formula  case  functional  remark  result
phosphorus substituting for silicon with added hydrogen close to the interface between SiO₂ and Si(001)  z = 3.7 Å into Si, with z = 0 at interface 1  r2SCAN  one site in one model; one charge is only metastable; the same calculation in HSE06 missed its lab check  ε(+2/0) − E_VBM, Si -0.03 eV
interstitial H near the interface of HfO2/SiO2 on Si(110)  2.3 Å into the amorphous HfO2 from interface 3, the second interface of SiO2 with HfO2, bonded to 1 O at charge +1, bonded to 3 Hf at charge -1  HSE06  one site in one model; one charge is only metastable; its depth differs with its charge; this method missed its lab check  ε(+1/-1) − E_VBM, Si 1.27 eV; (+1/-1) charge transition level below the CBM of Si -0.15 eV; +1/-1 CTL referenced to the VBM of amorphous HfO₂ 3.92 eV; trap depth below the conduction band of amorphous HfO₂, +1/-1 transition 1.63 eV; +1/-1 CTL referenced to the VBM of amorphous SiO₂ 4.51 eV; trap depth below the conduction band of amorphous SiO₂, +1/-1 transition 2.96 eV
Si4O5N2 on Si(001)  Si dangling bond (backed by three Si, a centre of the Pb family) near the interface, 0.9 Å into the Si from interface 1  TASK  one site in one model; one charge is only metastable; the same calculation in HSE06 failed its lab check  ε(+1/0) − E_VBM, Si -0.35 eV